First-principles data

When layered LiNbO₂ (under biaxial strain of +0.5% in the (0001) plane) is calculated with GW (G0W0 from PBE), the theoretical smallest direct gap is 2.374 eV.

When 4H-SiC (P63mc) (started as P63mc) is calculated with HSE06@PBE, the theoretical smallest direct gap is 4.409 eV. In experiments on SiC (cubic, F-43m), the smallest direct gap is 6.0 eV (300 K).

We ran HSE06 on Ca2In2O5 (Ima2) and found that its theoretical smallest direct gap is 2.385 eV.

We ran vdW-DF-C09 on CdHgZn2Te4 (R3m) (+2.25% biaxial strain in the (0001) plane, other dimensions held) and found that its theoretical smallest direct gap is 0.310 eV.